Computed values

Sc4AsTe3(2 0 1) surface [Cmmm, #65] was studied in r2SCAN (remark: on (201), with the saddle 0.01 eV below the gas), where its r²SCAN barrier height E_b for dissociative chemisorption of gaseous H2O equals 0.00 eV.
Hf11N12(0 0 1) surface [P-1, #2] was studied in r2SCAN (remark: on (001), with the saddle 0.60 eV below the gas), where its r²SCAN barrier height E_b for dissociative chemisorption of gaseous H2O equals 0.00 eV.
WFeB(2 1 0) surface [Pnma, #62] was studied in r2SCAN (remark: on (210), with the saddle 0.20 eV below the gas), where its r²SCAN barrier height E_b for dissociative chemisorption of gaseous H2O equals 0.00 eV.
Within r2SCAN, LaTiN2(0 0 1) surface [Pmmn, #59] (remark: on (001), with the saddle 0.99 eV below the gas) is found to have a r²SCAN barrier height E_b for dissociative chemisorption of gaseous H2O of 0.00 eV.
La5Te7(1 2 -1) surface [P-1, #2] was studied in r2SCAN (remark: on (12−1), with the saddle 0.02 eV below the gas), where its r²SCAN barrier height E_b for dissociative chemisorption of gaseous H2O equals 0.00 eV.
Nb4Ru(11-20) surface [R-3m, #166] was studied in r2SCAN (remark: on (11−20), with the saddle 0.48 eV below the gas), where its r²SCAN barrier height E_b for dissociative chemisorption of gaseous H2O equals 0.00 eV.
Within r2SCAN, BaZn12(1 0 1) surface [I4/mmm, #139] (remark: on the first side of (101), O next to Ba, H to Ba and Zn) is found to have a r²SCAN barrier height E_b for dissociative chemisorption of gaseous H2O of 0.39 eV, a r2SCAN activation energy for dissociation of adsorbed H2O of 1.06 eV and an E_TS for H2O dissociation in r2SCAN of 0.395 eV.
MgZr3Zn4(0 0 1) surface [I4/mmm, #139] was studied in r2SCAN (remark: on the MgZr side of (001), with the saddle 0.38 eV below the gas), where its r²SCAN barrier height E_b for dissociative chemisorption of gaseous H2O equals 0.00 eV.